DFT results

Formula; Space group; Case; Method; Result
Co₃CuTa₂; R3̄m, No. 166; +6.75% shear deformation between [0001] and [11̄00]; HSE12; min. optical phonon freq. at Γ (imag. as negative) 52.02 cm-1
Ir₂PtRh; I4̄m2, No. 119; -; PBEsol; "mean ρ0 × λ over crystal directions 5.048 10⁻¹⁶ Ω m²; in-plane ρλ product 4.429 10⁻¹⁶ Ω m²; c-axis resistivity–mean free path product 7.008 10⁻¹⁶ Ω m²; Hill-averaged Poisson ratio 0.265; longitudinal wave velocity of the polycrystalline aggregate 5.449 km/s; S-wave velocity of the polycrystalline material 3.083 km/s"